At the PBEsol on r²SCAN geometries level, vacancy-assisted Ir migration in molybdenum mononitride (Pnma) (replacing molybdenum, paired with a molybdenum vacancy, with b < c < a) (remark: the same calculation in r2SCAN missed its lab check; the perfect host can distort, which makes this less sure) shows an activation energy of diffusion at a fixed vacancy concentration of 2.66 eV.